r2SCAN+rVV10 gives the etch step (*Ge)(*Si)GeCl2 + Cl(g) → (*Ge)GeCl3 + *Si• (Cl• breaking the Ge-Si back bond, from the Ge side; once the site has reacted with 1 Cl2) on Si0.5Ge0.5(100)-(2×1), with one Cl on each dimer atom (at a site where one Ge atom starts bonded to Cl at 2.18, Cl at 2.27, Si at 2.44, Ge at 2.53 Å, 1.22 nm² cell) (remark: includes the strain of a crowded layer; one random arrangement of the alloy; without the halogen atom's spin-orbit coupling) a zero-point correction to the adsorption energy before reaction of 0.01 eV.
ωB97X-D3(BJ) predicts that the transition state of the gas-phase protolysis SiH(N(CH3)2)3 + HCOOH → SiH(N(CH3)2)2(OCHO) + HN(CH3)2 (along the singlet reaction coordinate) has a H-N distance (forming bond) of 1.16 Å and a H-N Mayer bond order (forming bond) of 0.60.
r2SCAN+rVV10 predicts that one Ca atom on free-standing monolayer 1T-TiS2 with one S vacancy in the upper face (where it lands from below) has a Bader charge of Ca of 1.52 e and a shortest Ca-S distance of 2.58 Å.
transition-state theory on RPBE with r2SCAN+rVV10's prefactor predicts that a single Ta atom adsorbed on Pt(111) at a biaxial strain of −3% (remark: not checked against measurements; only a scale, as the barrier is under 3 kT) has a rate per path of hopping in the easiest direction (100 °C) of 2.7e+11 s⁻¹, a rate per path of hopping in the easiest direction (250 °C) of 5.6e+11 s⁻¹ and a rate per path of hopping in the easiest direction (400 °C) of 8.3e+11 s⁻¹.
r2SCAN on r2SCAN+rVV10 geometries predicts that a surface O atom (bonded to 2 Ga, and to Si of the adsorbate; level with the adsorbate-free surface's top heavy atom; one of 2 alike) beside reacted SiH2Cl2 (split into SiH2 (on O) and 2 × Cl (on Ga)) on clean (010) surface of β-Ga2O3 (adsorption density 0.73 nm⁻²) (remark: the surface is metastable, as it has a lower form; other products may be lower) has a Bader charge of O (ground state) of -1.47 e, a Bader charge of O (with the core hole, counting its charge) of -0.88 e and a range of the initial-state O 1s shifts over the like atoms (highest less lowest) of 0.30 eV.
HSE06 gives Zr on Si's site next to interstitial Li in alpha-quartz SiO2 (P3221) (charge 0, spin 1/2, about C2 symmetry, nucleus: Zr with 4 O at 1.95 to 2.08 Å, part of the defect and with the most spin) a net spin on the atom (in its Voronoi cell) of 0.694 electrons, a net s spin on the atom (in its PAW sphere) of 0.093 electrons, a net p spin on the atom (in its PAW sphere) of -0.003 electrons, a net d spin on the atom (in its PAW sphere) of 0.445 electrons and a net f spin on the atom (in its PAW sphere) of 0.001 electrons.
ωB97M-V/SMD//B3LYP-D4 gives the second transition state in the aqueous cleavage of the Si-O bond of SiF3-OGa(OH)2(H2O) (a cluster model of a silicate of Ga) by acid hydrolysis with H3O⁺ (3 further explicit waters, etchant at 1 mol/L, associative path; at this point: H transfer) a Si-O Wiberg bond order (bond to the leaving group) of 0.81, an intrinsic atomic orbital charge on the central Si of 2.00 e and an intrinsic atomic orbital charge on the leaving O of -1.04 e.
HSE06 gives the Ti-C pair (Ti_Hf–C_O) in monoclinic hafnium(IV) oxide (P21/c, monoclinic) (charge -1, spin 1/2, on the O site with 4 Hf at a mean 2.20 Å, about C1 symmetry, nucleus: Ti with 6 O at 1.93 to 2.36 Å and 1 C at 1.98 Å, part of the defect, 1.98 Å from the atom with the most spin) (remark: not checked against measurements; this charge is never the stable one) a quadrupole coupling eQVzz/h of ⁴⁷Ti of -55.0 MHz and a field-gradient asymmetry η of 0.45.
HSE06 predicts that Cr at the Si position in 3C-carborundum (F-43m, cubic) (3C polytype, charge +1, spin 1/2, about D2d symmetry, nucleus: Si with 4 C at 1.88 to 1.92 Å, 3.09 Å from the atom with the most spin, mean of 4 alike) (remark: the isotropic part lacks core polarization) has an isotropic ²⁹Si hyperfine coupling a of -4.24 MHz and an axial ²⁹Si hyperfine coupling b (A∥ = a + 2b) of 0.83 MHz.
LDA gives Y+P co-substituted Hf0.5Zr0.5O2 with the tetragonal P42/nmc structure (cation-site fractions: 3.12% Y, 3.12% P) (cell and ions relaxed to zero stress, single Hf15Zr15YPO64 SQS cell) (remark: the same calculation in r2SCAN+rVV10 missed its lab check) an energy relative to the polar Pca21 phase of -38.6 meV per formula unit.
binary-encounter-Bethe (BEB) theory on G0W0 levels//ωB97X-D3(BJ) gives gaseous Pt(OH)(dmap) (name: (1-dimethylamino-2-propoxo)(hydroxo)platinum) (remark: not checked against measurements) an electron-impact ionization rate coefficient (Maxwellian electrons, kT = 2 eV) of 1.2e-15 m³/s, an electron-impact ionization rate coefficient (Maxwellian electrons, kT = 3 eV) of 7.9e-15 m³/s, an electron-impact ionization rate coefficient (Maxwellian electrons, kT = 5 eV) of 4.4e-14 m³/s and an electron-impact ionization rate coefficient (Maxwellian electrons, kT = 10 eV) of 2.1e-13 m³/s.
transition-state theory on PBEsol gives a Hf monomer on Ti(0001) (remark: the same calculation in r2SCAN+rVV10 missed its lab check on barriers; the program warned about an electronic state; only a scale, as the barrier is under 3 kT) a rate per path of hopping in the easiest direction (25 °C) of 4e+11 s⁻¹, a rate per path of hopping in the easiest direction (100 °C) of 5e+11 s⁻¹, a rate per path of hopping in the easiest direction (250 °C) of 6.4e+11 s⁻¹ and a rate per path of hopping in the easiest direction (400 °C) of 7.4e+11 s⁻¹.
binary-encounter-Bethe (BEB) theory on G0W0 levels//ωB97X-D3(BJ) predicts that gaseous MoCp(OH)2 (name: (cyclopentadienyl)dihydroxomolybdenum) (remark: not checked against measurements; a ground state's spin is unsure) has an electron-impact ionization rate coefficient (Maxwellian electrons, kT = 2 eV) of 1.8e-15 m³/s, an electron-impact ionization rate coefficient (Maxwellian electrons, kT = 3 eV) of 9e-15 m³/s, an electron-impact ionization rate coefficient (Maxwellian electrons, kT = 5 eV) of 4.2e-14 m³/s and an electron-impact ionization rate coefficient (Maxwellian electrons, kT = 10 eV) of 1.8e-13 m³/s.
optB88-vdW//rev-vdW-DF2 gives the reaction Al(N(CH3)3)* → Al* + N(CH3)3* on Al/Ru-terminated RuAl(110) (remark: this method puts whole depositions too far uphill) a reaction energy (each species adsorbed separately) of 0.13 eV.
rev-vdW-DF2 on r2SCAN+rVV10 geometries gives the reaction Se-Se + HF → Se-F + H-Se of one molecule with one Se-Se bond in vitreous As2Se3 (mean value for 3 representative bonds) (remark: barely checked against measurements; a learned potential made the glass; probably about 0.2 eV too low, to judge by coupled cluster on molecules; many such bonds gave no path; at some sites the attacked bond doesn't fully break) a transition-state energy (relative to the free gas and the empty glass) of 1.45 eV and an activation barrier (from the molecule's lowest state beside the bond) of 1.78 eV.
r²SCAN gives an O atom (bonded to 1 Ga and 3 Zn; 3.33 Å from the defect) at interstitial H (charge +1; as a hydroxyl; nearest metals Zn at 2.4 Å, Zn at 2.5 Å, Zn at 2.5 Å, Ga at 3.0 Å and Zn at 3.0 Å) in amorphous Ga-Zn mixed oxide with a molar Ga-to-Zn ratio of 1:1 (remark: such values missed their lab check; a learned potential made the glass) a quadrupole coupling C_Q of ¹⁷O of 3.30 MHz and a field-gradient asymmetry η of 0.27.
HSE06 predicts that Co at the Ga position in zinc-blende gallium monoarsenide (F-43m, cubic) (charge -1, spin 3/2, about Td symmetry, nucleus: As with 4 Ga at 2.45 to 2.46 Å, 6.18 Å from the atom with the most spin, mean of 12 alike) (remark: the isotropic part lacks core polarization; in a test radical the isotropic part was over 25% off the all-electron value) has a principal ⁷⁵As hyperfine value (smallest in size) of 5.56 MHz, a principal ⁷⁵As hyperfine value (middle in size) of 5.69 MHz and a principal ⁷⁵As hyperfine value (largest in size) of 8.18 MHz.
r²SCAN predicts that a Zn atom (bonded to 4 O; 3.97 Å from the defect) at an O vacancy with one H 3.7 Å away (charge -1; as H on metal; the missing O was bonded to 2 In and 2 Zn; the metals nearest to the vacant site are Zn at 1.8 Å, In at 2.0 Å, Zn at 2.3 Å, In at 2.7 Å and In at 3.4 Å) in amorphous In-Ga-Zn oxide (In:Ga:Zn = 5:1:6) (remark: such values missed their lab check; a learned potential made the glass; it may ionize in a larger cell; metals trap two of the electrons, and in HSE06 such forms are almost never as stable as charge +1) has a quadrupole coupling C_Q of ⁶⁷Zn of -22.5 MHz and a field-gradient asymmetry η of 0.45.
harmonic transition-state theory on optB88-vdW//rev-vdW-DF2 predicts that CH2CH* + O* -> C2H2* + OH* on Ir (100) (remark: the same calculation in rev-vdW-DF2 missed its lab check on barriers) has a log10 of the forward rate constant in s⁻¹ (200 °C, per site at unit coverages) of 3.9, a log10 of the forward rate constant in s⁻¹ (300 °C, per site at unit coverages) of 5.5, a log10 of the forward rate constant in s⁻¹ (400 °C, per site at unit coverages) of 6.7 and a log10 of the backward rate constant in s⁻¹ (300 °C, per site at unit coverages) of -0.7.
CCSD(T)//ωB97X-D3(BJ) gives the gas-phase ion-pair formation e⁻ + Y(NMe2)2(OH) → Y(NMe2)2⁺ + OH⁻ + e⁻ (remark: not checked against measurements) a thermochemical threshold energy at 0 K of 8.86 eV.
PBEsol gives Si diffusion along the (21-31) twin boundary in hcp Ru (remark: the same calculation in r2SCAN missed its lab check) an activation energy including any defect formation (along [-12-1-3]) of 2.21 eV, an activation energy including any defect formation (in the plane, perpendicular to [-12-1-3]) of 2.67 eV, an activation energy in the easiest direction minus the bulk's of -2.41 eV and an activation energy in the easiest direction minus the bulk's, plus the segregation energy of -3.57 eV.
r²SCAN gives an O atom (bonded to 3 In and 1 Zn; 2.87 Å from the defect) at interstitial H (charge -1; as H on metal; nearest metals Zn at 1.7 Å, In at 2.1 Å, In at 2.2 Å, In at 3.0 Å and In at 3.0 Å) in amorphous In-Zn oxide (In:Zn = 2:1) (remark: not checked against measurements; a learned potential made the glass; usually not the lowest form at this charge; without the cell's charged background, about 0.2 eV higher per unit of positive charge; with the core hole its sign may differ) an initial-state O 1s binding-energy shift (relative to its element's mean in the defect-free film) of 0.48 eV and an initial-state O 1s binding-energy shift (relative to the same atom without the defect) of -0.01 eV.
rev-vdW-DF2 gives the reaction CoCp(CO)2* → Co(CO)2* + (Cp)* on Si-terminated CoSi2(111) precovered with 16.1 Si per nm² (1.49 nm² of surface per periodic cell) (remark: this method missed its lab check on clean surfaces' barriers; DFT didn't follow the whole path) an activation barrier from the adsorbed reactant of 0.36 eV and an energy of the transition state relative to the gas-phase reactant of -0.50 eV.
HSE06-D3//r2SCAN+rVV10 predicts that N2H4/GaN(0001) with OH and H2O on the top-layer Ga atoms in a 3:1 ratio (molecular adsorption, coverage 0.95 nm⁻²) (remark: not checked against measurements; the slab has an unscreened polarization field; the surface is metastable, as it has a lower form; at best metastable, as a reacted form is lower in r2SCAN+rVV10) has an adsorption energy (negative if bound) of -0.84 eV.